We ran r2SCAN molecular dynamics on one impact of a neutral 25 eV H atom on Si(100)-(2×1), with one Br on each dimer atom (incident along the normal, on a line that passes 0.93 Å from Br 2.1 Å above the top and 0.70 Å from Si at the top, slab at 0 K, at the moment of the greatest force on the projectile) (remark: one trajectory, not a mean) and found that its projectile force F_proj is 28.4 eV/Å, its internuclear distance between the projectile and the closest Br atom is 1.03 Å and its projectile kinetic energy E_k is 20.61 eV.
When one impact of a neutral 25 eV F atom on monoclinic HfO2(-111) after fluorination to a coverage of 18.3 F/nm² (incident along the normal, on a line that passes 1.14 Å from F 1.0 Å above the top and 1.30 Å from Hf 0.5 Å below the top, slab at 0 K, at the moment of the greatest force on the projectile) is calculated with r2SCAN molecular dynamics (remark: one trajectory, not a mean), the projectile force F_proj is 19.7 eV/Å, the internuclear distance between the projectile and the closest O atom is 1.35 Å, the depth z of the projectile (z = 0 at the topmost host atom, z > 0 below) is 1.19 Å and the projectile kinetic energy E_k is 5.00 eV.
We ran r2SCAN molecular dynamics on one impact of a neutral 25 eV He atom on clean W(100) (incident along the normal, on a line that passes 0.46 Å from W at the top and 1.80 Å from W 1.5 Å below the top, slab at 0 K, at the moment of the greatest force on the projectile) (remark: one trajectory, not a mean) and found that its projectile force F_proj is 94.8 eV/Å, its internuclear distance between the projectile and the closest W atom is 1.02 Å, its depth z of the projectile (z = 0 at the topmost host atom, z > 0 below) is -0.87 Å and its projectile kinetic energy E_k is 4.43 eV.
We ran r2SCAN molecular dynamics on one impact of a neutral 42 eV Ar atom on (0001)-oriented graphite (incident along the normal, on a line that passes 0.70 Å from C at the top and 0.72 Å from C at the top, slab at 0 K, at the moment of the greatest force on the projectile) (remark: one trajectory, not a mean) and found that its projectile force F_proj is 33.5 eV/Å, its internuclear distance between the projectile and the closest C atom is 1.50 Å, its depth z of the projectile (z = 0 at the topmost host atom, z > 0 below) is -1.01 Å and its projectile kinetic energy E_k is 16.09 eV.
When one impact of a neutral 4 eV Xe atom on bare Pt(111) (incident at 45° from the normal, on a line that passes 1.17 Å from Pt at the top and 1.94 Å from Pt at the top, slab at 0 K, at the moment of the greatest force on the projectile) is calculated with r2SCAN molecular dynamics (remark: one trajectory, not a mean), the projectile force F_proj is 6.7 eV/Å, the internuclear distance between the projectile and the closest Pt atom is 2.30 Å, the depth z of the projectile (z = 0 at the topmost host atom, z > 0 below) is -2.00 Å and the projectile kinetic energy E_k is 1.71 eV.